Calculated properties

When Ba<sub>4</sub>SnPbBi<sub>5</sub> [Pm, #6] is calculated with r2SCAN, the volume per atom is 38.8 Å3/atom.